Simulation summary

GaAl5P6 (P-4m2, no. 115)
functional: r2SCAN meta-GGA
lowest zone-center optical phonon frequency (negative if imaginary): 89.22 cm-1
κ_l,avg (300 K): 52.20 W/m-K
300 K lattice thermal conductivity (LTC) transverse to the c axis: 60.78 W/m-K
κ_L along the c axis at 300 K: 35.04 W/m-K
lattice thermal conductivity (κ_xx + κ_yy + κ_zz)/3 at 300 K with one isotope per element: 52.87 W/m-K